Simulation summary

Compound  Symmetry  Functional  avg. spin mag. moment per Fe (own + induced) [μ_B]
KFeCl4  Pnna  r2SCAN+U+rVV10  5